First-principles data

* Y3Sc2InN6 [P2/m], +1.5% uniaxial strain along [100]: PW91 directionally averaged hole effective mass (harmonic mean) 0.476 m_0
* β-tin: LDA density of states within about 0.2 eV of the Fermi energy 0.454 states/eV per atom, average electron speed at the Fermi level 13.12 10⁵ m/s
* TiOHCl [Pmm2]: LDA net spin moment 0.24 μ_B/atom
* trigonal Ge7Pb [P3m1, No. 156], +3.6% [1-100] uniaxial strain: PBEsol calculated bandgap energy 0.00 eV
* cubic AgCu2In [F-43m, No. 216]: PET-OMat-S (machine-learned potential) average volume per atom 15.9 Å³ per atom
* monoclinic GeO2Pb [Cm, No. 8]: vdW-DF-cx average volume per atom 16.9 Å³ per atom
* trigonal Se5Sn3Te [P31m, No. 157], in the Pt3TeSe5 lattice: PBEsol density of states within about 0.2 eV of the Fermi energy 0.312 states/eV per atom
* tetragonal AlCaLaO4 [I4mm, No. 107], (110) in-plane biaxial strain of +1%: PBE lattice parameter along the a axis 3.742 Å, c lattice constant 12.49 Å, ρ_calc 5.125 g cm⁻³, average distance from each atom to its closest neighbor 2.081 Å, minimum first-shell coordination distance d_min of O 1.878 Å, maximum first-shell bond length around oxygen 2.352 Å